| compound | system | theory | remark | log10 of the rate of crossing the barrier in s⁻¹ (from the gas at 1 Torr, per free site, 200 °C) | log10 of the rate of crossing the barrier in s⁻¹ (from the gas at 1 Torr, per free site, 300 °C) | log10 of the rate of crossing the barrier in s⁻¹ (from the gas at 1 Torr, per free site, 400 °C) |
|---|---|---|---|---|---|---|
| α-cristobalite SiO2(101) with 4.9 single silanols per nm² | reaction Y-O-H* + SiCl4 → Y-O-SiCl3* + HCl (next cycle's ligand exchange; following O-H* + YCp3 → O-Y(C5H5)2* + CpH and then O-Y(C5H5)2* + H2O → O-Y(C5H5)(OH)* + CpH and then O-Y(C5H5)(OH)* + H2O → O-Y(OH)2* + CpH; the grafted Y is bonded to three O and one OH of the surface), 1.63 nm² cell | transition-state theory on RPBE//r2SCAN+rVV10 | r2SCAN+rVV10 missed its lab check on barriers; a barrierless path may exist; a higher saddle may lie on the way; a surface group had already gained or lost an atom, unlike in the equation; the starting fragment isn't quite the equation's | -5.4 | -4.4 | -3.6 |